## the reaction cymene* + O* → cyclo[C(C(CH3)2)CHCHC(CH3)CHCH]* + OH* on Ru(10-11), cymene: p-cymene
optB88-vdW//rev-vdW-DF2 results
remark: not checked against measurements
reaction energy (each species adsorbed separately): 0.05 eV

## the reaction CH2NC(CH3)NC* + O* → CHNC(CH3)NC* + OH* on Ni(111)
r2SCAN+rVV10//rev-vdW-DF2 results
remark: not checked against measurements
reaction energy (each species adsorbed separately): -0.20 eV

## the reaction Al(CH3)F2* → AlF2* + CH3* on Mo(110)
optB88-vdW//rev-vdW-DF2 results
remark: this method puts whole depositions too far uphill
reaction energy (each species adsorbed separately): -0.17 eV

## BH2F* → BHF* + H* on W(110)
rev-vdW-DF2 results
remark: not checked against measurements
reaction energy (each species adsorbed separately): -0.38 eV